First-principles data

melt-quenched amorphous InGaZnO4 (quench rate 270 K/ps), Ga atom (bonded to 4 O; 3.48 Å from the defect) at an O vacancy holding one H (charge -1; as H on metal; the missing O was bonded to 2 In and 1 Ga; nearest metals Zn at 1.7 Å, In at 2.0 Å, In at 2.5 Å, Zn at 3.0 Å and Ga at 3.5 Å)
functional: r2SCAN
remark: not checked against measurements; a learned potential made the glass; it may ionize in a larger cell; metals trap two of the electrons, and in HSE06 such forms are almost never as stable as charge +1; without the cell's charged background, about 0.2 eV higher per unit of positive charge; with the core hole its sign may differ
initial-state Ga 1s binding energy relative to the average for gallium in the defect-free film: -0.04 eV
initial-state ΔBE(Ga 1s) vs. the same atom without the defect: -0.04 eV

a-SiO2 surface at a coverage of 4.1 OH/nm², band of the rock of CH3 bonded to Si (the highest in wavenumber of 3 such; 3 modes per cell) at the reacting site after the step O-H* + SiMe3(OEt) → O-SiMe3* + EtOH, cell area 1.5 nm²
functional: rev-vdW-DF2
remark: not checked against measurements; one small patch, and a learned potential made the glass; the product may have lower forms
infrared intensity I⊥ (per cell, field perpendicular to the surface plane): 75 km/mol

monoclinic Ga2O3, N_{O}–N_{O} complex, charge -1, spin 1/2, on the O site with 3 Ga at a mean 1.87 Å and the O site with 3 Ga at a mean 1.87 Å, about C2h symmetry, nucleus: O with 3 Ga at 1.83 to 1.97 Å, 2.95 Å from the atom with the most spin, mean of 4 alike
functional: r2SCAN on HSE06 geometries
remark: this charge is never the stable one; in a test radical the isotropic part was over 25% off the all-electron value
isotropic hyperfine parameter a for ¹⁷O: -1.25 MHz
¹⁷O axial hyperfine parameter b with A∥ = a + 2b: -1.13 MHz

amorphous Ta2O5 with 4.7 OH per nm², tetrakis(dimethylamido)molybdenum adsorbed, 1.27 nm² cell, gas at 10 Pa
functional: transition-state theory on optB88-vdW//r2SCAN+rVV10
remark: not checked against measurements; one patch of a glass that a learned potential made; the slab has a lower form
base-10 logarithm of the equilibrium fractional coverage of the intact adsorbate at 250 °C, without reactions: -5.4

aqueous-phase water attack that cleaves the Si-C bond of a low-k carbon-doped oxide model (the SiF3-CH3 cluster), 1 further explicit water, in pure water, associative path
functional: PBE0-D3(BJ)/SMD//B3LYP-D4
remark: this method missed its lab check
ΔG(separated reactants → reactant complex) at 25 °C: 21.6 kJ/mol
Gibbs energy of the first transition state relative to the separated reactants (2 Si-O bonds form, 25 °C): 74.7 kJ/mol
Gibbs free energy of the intermediate (adduct) relative to the separated reactants at 25 °C: 71.8 kJ/mol
free energy of the second transition state (Si–C bond breaking and hydrogen transfer) relative to the isolated reactants at 25 °C: 179.6 kJ/mol
Gibbs free energy change from the separated reactants to the product complex at 25 °C: -60.0 kJ/mol

a-InGaZnO (In:Ga:Zn = 2:1:2), O atom (bonded to 2 In and 1 Zn; 3.11 Å from the defect) at an O vacancy (charge 0; the missing O was bonded to 1 In, 1 Ga and 1 Zn; nearest metals Zn at 1.7 Å, In at 1.8 Å, Ga at 2.4 Å, Zn at 2.9 Å and In at 3.2 Å)
functional: r2SCAN
remark: not checked against measurements; a learned potential made the glass; with the core hole its sign may differ
initial-state O 1s binding energy relative to the average for oxygen in the defect-free film: -0.47 eV
initial-state ΔBE(O 1s) vs. the same atom without the defect: -0.24 eV

H interstitial in 1:3:6 (In:Ga:Zn) amorphous In-Ga-Zn oxide
functional: HSE06
remark: a learned potential made the glass; the activation energy is too high, to judge by measurements
standard deviation across samples of the long-range diffusion barrier starting from the lowest-energy site, charge +1: 0.08 eV

an antiparallel bilayer of PtSe2 in AbC AcB stacking, sites lettered from the bottom, anions in capitals, doped by two symmetric gates, carriers at 300 K, atoms held fixed
functional: r2SCAN+rVV10
remark: not checked against measurements; rough if the carriers fill a light pocket
Fermi level relative to the valence band maximum at a hole density of 3×10¹³ cm⁻²: 11 meV
Fermi level relative to the valence band maximum at a hole density of 1×10¹³ cm⁻²: 45 meV
Fermi level relative to the valence band maximum at a hole density of 0.3×10¹³ cm⁻²: 78 meV
height of the Fermi level above the bottom of the conduction band at 0.3×10¹³ electrons per square centimeter: -52 meV
height of the Fermi level above the bottom of the conduction band at 1×10¹³ electrons per square centimeter: -15 meV
height of the Fermi level above the bottom of the conduction band at 3×10¹³ electrons per square centimeter: 29 meV

tetragonal (P42/nmc) ZrO2 with Ce on 6.25% of the cation sites, the dopants occupying adjacent cation planes in turn, normal to the c axis of the polar phase, variable-cell relaxation to zero stress, Zr30Ce2O64 supercell
functional: r2SCAN
remark: not checked against measurements
mean electronic dielectric constant: 5.20

Σ9 (552)/(-1-12)[1-10] asymmetric tilt grain boundary in CsCl-type NiAl
functional: RPBE
remark: not checked against measurements; the cut leaves faces that lie above the crystal's plain ones; may depend on the cell's size
work of separation, W_sep: 2.67 J/m²

hydroxylated (111) surface of MgO bearing 13.1 bridging OH groups per nm², following uptake of 6.6 HF molecules per nm², removal of one surface atom as MgF2(g), 0.92 nm² surface cell
functional: RPBE//r2SCAN+rVV10
remark: not checked against measurements; a rebuilt layer, which a real surface needn't reach; an upper bound
removal energy of the most easily removed site found, with surface species providing any ligands: 4.60 eV

amorphous Si3N4 film surface with NH2 and NH site densities of 4.3 and 4.3 nm⁻², respectively, reaction N-H* + WF6 → N-WF5* + HF at a full inhibitor layer of acetic acid (bound by AcOH + NH2* → C2H3O2* + NH3; 4.3 per nm²), surface cell area 1.16 nm², p = 10 Pa
functional: transition-state theory on r2SCAN+rVV10
remark: not checked against measurements; its edge-sharing tetrahedra may be unusually reactive; one patch of a glass that a learned potential made; the slab has a lower form; with estimated vibrations
log10 of net reaction events per site per second at 250 °C, disregarding competing reactions: -6.2
log10 of net reaction events per site per second at 400 °C, disregarding competing reactions: -4.9
log10 of net reaction events per site per second at 550 °C, disregarding competing reactions: -4.0

rutile-phase TiO2, orthorhombic Imma film, (110) orientation, biaxial strain of -1%
functional: r2SCAN+rVV10
remark: not checked against measurements
mean distance between titanium and its coordinating neighbours: 1.942 Å
minimum Ti bond distance d_min: 1.900 Å
effective number of nearest neighbors around Ti: 5.9
largest deviation of Ti from its ideal lattice site: 0.08 Å
largest deviation of O from its ideal lattice site: 0.01 Å

a-InGaZnO (In:Ga:Zn = 4:2:3), In atom (bonded to 5 O; 2.98 Å from the defect) at interstitial H (charge +1; as a hydroxyl; nearest metals In at 2.6 Å, In at 2.6 Å, In at 2.7 Å, Ga at 2.8 Å and In at 3.0 Å)
functional: r2SCAN
remark: such values missed their lab check, which had only other elements; a learned potential made the glass
quadrupole coupling constant C_Q of ¹¹⁵In: 145 MHz
asymmetry ηQ of the quadrupole coupling tensor: 0.81

monoclinic (P21/c) ZrO2 with Si on 6.25% of the cation sites, clamped to the polar phase's (001) plane at -2% biaxial strain, in its own lowest orientation, one quasi-random Zr30Si2O64 cell
functional: r2SCAN
remark: not checked against measurements; the monoclinic phase is strongly distorted
energy relative to the polar orthorhombic Pca2_1 film: -40.1 meV per formula unit

CCH2CH2CCCH2CHC(ads) → CCH2CH2CCCHCHC(ads) + H(ads) on the Ru(0001) surface
functional: RPBE//rev-vdW-DF2
transition-state energy relative to the adsorbed reactant: 0.82 eV